First-principles data

Task: estimate the r2SCAN meta-GGA result for the PtPdGe(1 0 0) surface (space group P4/nmm, no. 129) (5.7 Å film).
Answer: mean nearest-neighbour distance 2.442 Å, film thickness (nucleus to nucleus) 4.040 Å and shortest interatomic distance d_min 2.424 Å

Task: estimate the r2SCAN meta-GGA result for neutral Va(O) (next to 1 Hf and 2 Ti) in Ti2HfSiO8 (space group Cmm2, no. 35) (48-atom cell) (remark: doubtful: the cell isn't fully relaxed).
Answer: net μ_spin per cell 2 μB and highest spin moment of any atom 0.624 μB

Q: What does v2-sregTM give for Sc4As2SbSe (space group P2/m, no. 10)?
A: The density of states within about 0.4 eV of the Fermi energy is 0.327 states/eV per atom.

Q: What does r2SCAN+rVV10 give for the NiPdY4(0 0 1) surface (space group C2/c, no. 15) (10.2 Å film)?
A: The density of states within about 0.2 eV of the Fermi energy is 1.060 states/eV per atom.